Simulation summary

Q: What does DFT-r2SCAN give for AgYCa$_{2}$ (space group P4mm)?
A: The net moment is 0.16 μB per atom.

Task: estimate the r2SCAN+rVV10 result for AgO$_{4}$F (space group C2/m).
Answer: elastic constant (C46) 1.2 GPa